Simulation summary

compound	case	theory	remark	result
reaction AlH2(dmap)* → AlH(dmap)* + H* on Al/Cu-terminated η2-CuAl(001) (axes b < c < a)	dmap: 1-dimethylamino-2-propoxide	RPBE//rev-vdW-DF2	-	activation energy (Ea) relative to the adsorbed reactant state 0.73 eV; apparent activation energy relative to the gas-phase reactant -0.70 eV
reaction Al(EtCp)(CH3)* → Al(EtCp)* + CH3* on Al-terminated NiAl(100)	-	RPBE//rev-vdW-DF2	an adsorbate's ring lies on the surface, and has nearly left its metal	activation energy (Ea) relative to the adsorbed reactant state 0.88 eV
H2O(a) → OH(a) + H(a) on Si-terminated Mo3Si(110) predosed to a coverage of 17.7 O atoms/nm²	slab cell with a surface area of 1.35 nm²	optB88-vdW//rev-vdW-DF2	the same calculation in rev-vdW-DF2 missed its lab check on clean surfaces' barriers; the surface itself rearranges; the layer rearranges into a lower form than its reference; the layer has a lower arrangement that the search missed; the barrier may be far too high, as the path may not begin at the reactant's lowest pose; counts from the reactant's rearranged layer; the top may be too high, as its layer is in a higher form than the reactant's; may include a further rebuilding of the surface; only an estimate, as no saddle converged	activation energy (Ea) relative to the adsorbed reactant state 2.79 eV
Mo(cyclo-CCHCHCHCH)(CO)2(NO)* → Mo(CO)2(NO)* + cyclo-CCHCHCHCH* on Mo(321)	-	rev-vdW-DF2	this method missed its lab check; an adsorbate's ring lies on the surface, and has nearly left its metal	activation energy (Ea) relative to the adsorbed reactant state 1.28 eV
the reaction Rh(hfac)(CO)2* → Rh(CF3C(O)CC(CF3)O)(CO)2* + H* on Rh(111) precovered with 0.6 hfac per nm²	1.57 nm² cell, hfac: hexafluoroacetylacetonate	r2SCAN+rVV10//rev-vdW-DF2	the same calculation in rev-vdW-DF2 missed its lab check on clean surfaces' barriers; the slab's lower magnetic state isn't used	activation energy (Ea) relative to the adsorbed reactant state 1.42 eV; apparent activation energy relative to the gas-phase reactant -2.71 eV; ETS(covered) − ETS(clean), both relative to the gas phase 0.06 eV
Mo(CO)6* dissociation to Mo(CO)5* + CO* on β-Mo2N(001) (Mo/N termination)	-	RPBE//rev-vdW-DF2	only an estimate, as no saddle converged	activation energy (Ea) relative to the adsorbed reactant state 0.28 eV; apparent activation energy relative to the gas-phase reactant -0.64 eV
decomposition of adsorbed CHC(O)CCO to adsorbed CHC(C)O and adsorbed CO on the Ir(100) surface	-	rev-vdW-DF2	this method missed its lab check	activation energy (Ea) relative to the adsorbed reactant state 0.41 eV
the reaction SiH4* → SiH3* + H* on Si-terminated NiSi2(111) precovered with 9.5 Cl per nm²	1.15 nm² cell	r2SCAN+rVV10//rev-vdW-DF2	the same calculation in rev-vdW-DF2 missed its lab check on clean surfaces' barriers; the surface itself rearranges; the layer rearranges into a higher form than its reference, and a lower one may exist	activation energy (Ea) relative to the adsorbed reactant state 1.58 eV; activation energy of the reverse reaction from the separately adsorbed products 1.12 eV; apparent activation energy relative to the gas-phase reactant 1.40 eV; ETS(covered) − ETS(clean), both relative to the gas phase 0.84 eV
reaction Pt(MeCp)* → Pt(cyclo[C(CH2)CHCHCHCH])* + H* on Pt(111)	-	RPBE//rev-vdW-DF2	the barrier may be too low, as DFT didn't follow the whole path	activation energy (Ea) relative to the adsorbed reactant state 0.95 eV
Ti(CH3CH(CH3)O)3(a) → Ti(CH3CH(CH3)O)2(a) + CH3CH(CH3)O(a) on Ti5Si3(0001), Si/Ti-terminated	-	RPBE//rev-vdW-DF2	the program warned about an electronic state	activation energy (Ea) relative to the adsorbed reactant state 0.53 eV
surface decomposition of AlFI2* to AlFI* + I* on the Al termination of Ni2Al3(10-11)	-	rev-vdW-DF2	this method missed its lab check	activation energy (Ea) relative to the adsorbed reactant state 0.34 eV; apparent activation energy relative to the gas-phase reactant -2.45 eV
the reaction Ti(CH3)Cl* → TiCl* + CH3* on Si/Ti-terminated C54-TiSi2(131) (axes a < b < c)	-	rev-vdW-DF2	this method missed its lab check; the surface itself rearranges	activation energy (Ea) relative to the adsorbed reactant state 1.29 eV
reaction Al(iPr-amd)(CH3)* → Al(iPr-amd)* + CH3* on Al/Cu-terminated θ-CuAl2(101)	iPr-amd: N,N'-diisopropylacetamidinate	r2SCAN+rVV10//rev-vdW-DF2	the same calculation in rev-vdW-DF2 missed its lab check	activation energy (Ea) relative to the adsorbed reactant state 0.56 eV
reaction Ni(CH2CHCH2)(Cp)* → Ni(Cp)* + CH2CHCH2* on Ni-terminated δ-Ni2Si(100) (axes b < a < c) precovered with 7.6 H per nm²	slab cell with a surface area of 1.05 nm²	optB88-vdW//rev-vdW-DF2	the same calculation in rev-vdW-DF2 missed its lab check on clean surfaces' barriers; the layer rearranges into a higher form than its reference, and a lower one may exist; an adsorbate's ring lies on the surface, and has nearly left its metal; close to its periodic image, so may depend on the cell's size; a lower path may have been missed; only an estimate, as no saddle converged	activation energy (Ea) relative to the adsorbed reactant state 0.35 eV
reaction Cu(Cp)* → Cu(cyclo[CCHCHCHCH])* + H* on Cu(111)	-	optB88-vdW//rev-vdW-DF2	the same calculation in rev-vdW-DF2 missed its lab check	activation energy (Ea) relative to the adsorbed reactant state 1.69 eV
reaction SiH2I2* → SiH2I* + I* on Si-terminated CoSi2(111) precovered with 2.7 Me-amd per nm²	1.49 nm² cell, Me-amd: N,N'-dimethylacetamidinate	rev-vdW-DF2	this method missed its lab check on clean surfaces' barriers; the layer has a lower arrangement that the search missed; the barrier may be too low, as DFT didn't follow the whole path	activation energy (Ea) relative to the adsorbed reactant state 0.26 eV; apparent activation energy relative to the gas-phase reactant -0.46 eV
dissociation of adsorbed CH3N(CH3)CH2CHN(CH3)CH3 into adsorbed CH3N(CH3)CHCH2 and N(CH3)2 on Ni/Si-terminated NiSi(010) (lattice parameters b < a < c)	-	r2SCAN+rVV10//rev-vdW-DF2	the same calculation in rev-vdW-DF2 missed its lab check	activation energy (Ea) relative to the adsorbed reactant state 1.34 eV
SiH2I2(ad) → SiHI2(ad) + H(ad) on Co/Si-terminated CoSi(100) precovered with 20.5 × 10¹⁴ Co atoms/cm²	slab cell with a surface area of 1.17 nm²	RPBE//rev-vdW-DF2	an adsorbed state may be short-lived; it may split as it lands; the saddle is mainly another motion than the bond's breaking; further bonds break past the saddle	activation energy (Ea) relative to the adsorbed reactant state 0.18 eV
reaction Al(CH3)2Cl* → Al(CH3)Cl* + CH3* on Al-terminated RuAl(100) precovered with 2.5 (EtCp) per nm²	slab cell with a surface area of 1.61 nm²	optB88-vdW//rev-vdW-DF2	the same calculation in rev-vdW-DF2 missed its lab check on clean surfaces' barriers; the barrier may be too high, as the path starts above the reactants' lowest state; the saddle has no imaginary mode on a rigid slab; the layer rearranges into a higher form than its reference, and a lower one may exist; the search may have missed a lower arrangement of the layer	activation energy (Ea) relative to the adsorbed reactant state 0.85 eV; apparent activation energy relative to the gas-phase reactant -0.05 eV
reaction Ru(dmbd)(CO)3* → Ru(dmbd)(CO)2* + CO* on Ru(0001) precovered with 7.5 CO per nm²	1.59 nm² cell, dmbd: 2,3-dimethylbutadiene	r2SCAN+rVV10//rev-vdW-DF2	the same calculation in rev-vdW-DF2 missed its lab check on clean surfaces' barriers	activation energy (Ea) relative to the adsorbed reactant state 0.21 eV; apparent activation energy relative to the gas-phase reactant -3.72 eV; ETS(covered) − ETS(clean), both relative to the gas phase 0.50 eV
reaction MoH2Cp2* → MoH2(cyclo[CCHCHCHCH])(Cp)* + H* on Si-terminated tetragonal MoSi2(112) precovered with 19.4 Mo per nm²	slab cell with a surface area of 1.65 nm²	RPBE//rev-vdW-DF2	an adsorbate's ring lies on the surface, and has nearly left its metal; an adsorbed state may be short-lived	activation energy (Ea) relative to the adsorbed reactant state 0.74 eV
surface decomposition of SiF2I2* to SiF2I* + I* on the Si termination of Mo5Si3(110)	-	r2SCAN+rVV10//rev-vdW-DF2	the same calculation in rev-vdW-DF2 missed its lab check	activation energy (Ea) relative to the adsorbed reactant state 0.23 eV; apparent activation energy relative to the gas-phase reactant -0.36 eV
I elimination from cyclo[C(CH3)(SiI2)CHCHCHCH]* to cyclo[C(CH3)(SiI)CHCHCHCH]* + I* on HfSi(210) with Si termination (axes b < c < a)	-	r2SCAN+rVV10//rev-vdW-DF2	the same calculation in rev-vdW-DF2 missed its lab check	activation energy (Ea) relative to the adsorbed reactant state 0.08 eV
the reaction HfNCl* → HfCl* + N* on Hf/N-terminated HfN(100)	-	optB88-vdW//rev-vdW-DF2	the same calculation in rev-vdW-DF2 missed its lab check	activation energy (Ea) relative to the adsorbed reactant state 3.18 eV
the reaction TiCl4* → TiCl3* + Cl* on Al-terminated Al3Ti(110) precovered with 17.1 H per nm²	1.4 nm² cell	rev-vdW-DF2	this method missed its lab check on clean surfaces' barriers; an adsorbed state may be short-lived; the search may have missed a lower arrangement of the layer	activation energy (Ea) relative to the adsorbed reactant state 0.10 eV
reaction TaCp(CO)3* → Ta(CO)3* + (Cp)* on N-terminated ε-TaN(10-11)	-	rev-vdW-DF2	this method missed its lab check	activation energy (Ea) relative to the adsorbed reactant state 0.30 eV